DFT results

r²SCAN+rVV10 predicts that the Ruddlesden-Popper phase Sr2HfO4 (pseudomorphic (001) layer, equibiaxial strain +2%, crystal symmetry P42/ncm) (remark: not checked against measurements) has a share of O in the valence band edge of 0.93, a share of Sr in the valence band edge of 0.05, a share of Hf in the conduction band edge of 0.80 and a share of Sr in the conduction band edge of 0.17.

CCSD(T)//ωB97X-D3(BJ) predicts that the gas-phase dissociative electron attachment e⁻ + Si(nPr)F2 → Si(nPr)F⁻ + F (remark: not checked against measurements) has a thermochemical threshold energy at 0 K of 4.71 eV.

r²SCAN+rVV10 gives a C atom (in C2H6N; bonded to 3 H and N; one of 2 alike) of reacted SiMe2(NMe2)2 (split into C4H12NSi (on Ge and Si) and C2H6N (on Si)) on pristine Si0.5Ge0.5(100) with buckled dimers in a p(2×2) arrangement (areal coverage of 0.82 per square nanometer) (remark: one random arrangement of the alloy; other products may be lower) a shortest bond length C-H of 1.09 Å, a longest bond length C-H of 1.10 Å, a bond length C-N of 1.45 Å and a height above the adsorbate-free surface's top heavy atom of 1.5 Å.

HISS gives the H interstitial neighboring a substitutional Au impurity in Si (total spin moment of 1 μB in the -1 charge state and 0 μB in the -2 charge state) (remark: such values missed their lab check) a vertical photoionization energy (electron release from charge -2) of 0.37 eV, a vertical emission energy if radiative (hole capture at charge -2) of 1.05 eV and a vertical photoionization energy (hole release from charge -1) of 1.38 eV.

harmonic transition-state theory on RPBE//rev-vdW-DF2 gives CH2N* dissociation into HCN* and H* on the Si-terminated C49-TiSi2(021) surface (a < c < b) a log10 of the forward rate constant in s⁻¹ (200 °C) of 4.6, a log10 of the forward rate constant in s⁻¹ (300 °C) of 6.1, a log10 of the forward rate constant in s⁻¹ (400 °C) of 7.1 and a log10 of the backward rate constant in s⁻¹ (300 °C, per site at unit coverages) of 7.5.

PBEsol on r²SCAN+rVV10 geometries predicts that a vacuum-separated ZrO2 (011) slab containing 8 cation layers and constructed from the monoclinic structure (space group P21/c) (O → 2 Cl substitution, 1 per 38 Å² on each side) (remark: not checked against measurements) has a surface energy (mean of both faces, relative to the crystal and free HCl and H2O at 0 K) of 0.45 J/m², an energy relative to the bulk monoclinic (P21/c) phase and free HCl and H2O at 0 K of 132.8 meV per cation, an energy change from the bare film (per O replaced by 2 Cl, taking up HCl and giving off H2O, negative if favorable) of -2.466 eV and a magnitude of the difference between its faces' vacuum levels of 0.00 eV.

optB88-vdW//rev-vdW-DF2 gives Rh(111) with adsorbed CH3CC (remark: the same calculation in rev-vdW-DF2 missed its lab check) a formation energy (against CH4(g) and H2(g)) of 2.92 eV.

rev-vdW-DF2 predicts that RuH2(PF3)2* → RuH(PF3)2* + H* on Ru(0001) has a Ru-H distance in the transition state (breaking bond) of 2.55 Å, a magnitude of the transition state's imaginary frequency (rigid slab) of 348 cm-1, a net Bader charge on the adsorbate in the transition state of -0.37 e and a zero-point correction to the forward barrier of -0.06 eV.

r2SCAN predicts that a Zn atom (bonded to 5 O; 3.66 Å from the defect) at interstitial H (charge -1; as a hydroxyl; nearest metals Zn at 2.6 Å, Zn at 2.6 Å, Zn at 2.6 Å, Zn at 2.7 Å and Zn at 2.7 Å) in amorphous oxide of Ga and Zn in the atomic ratio 2:1 (remark: such values missed their lab check; a learned potential made the glass; metals trap two of the electrons, and in HSE06 such forms are almost never as stable as charge +1; includes a lasting rearrangement of the glass) has a quadrupole coupling C_Q of ⁶⁷Zn of 25.3 MHz and a field-gradient asymmetry η of 0.41.

PBEsol ΔSCF on r²SCAN+rVV10 geometries predicts that a surface O atom (bonded to H and Si, and to Al of the adsorbate; 0.1 Å above the adsorbate-free surface's top heavy atom) beside intact adsorbed AlMe2(OiPr) on α-cristobalite SiO2(101) surface with 4.9 single silanol groups per nm² (areal coverage of 0.61 per square nanometer) (remark: its lab check passed, but had no case like this) has a core-level O 1s binding energy (from the vacuum level of the adsorbate-free surface, calibrated to one measured line) of 539.81 eV and a core-level O 1s binding-energy shift (relative to the substrate's own line) of 1.87 eV.

LAK gives interstitial H in a stack of amorphous Al2O3 sandwiched between W(110) electrodes, with an excess of 6.2 O per nm² (interface 1, 8.6 Å from the electrode's outermost plane, within the amorphous Al2O3, 8.8×10¹³ per cm²) (remark: one site in one model) a charge state at the electrode's Fermi level of -1 e.

r²SCAN-D4//ωB97X-D3(BJ) gives the gas-phase reaction Al(CH3)3 + cyclo[OSiH2OSiH2OSiH2OSiH2] → Al(OSiH2OSiH2OSiH2OSiH2CH3)(CH3)2 (second reactant: a molecular model of a siloxane ring of four Si; surface modeled: silica) (remark: not checked against measurements) an activation enthalpy at 298 K (from separated reactants, singlet path) of 15.4 kJ/mol.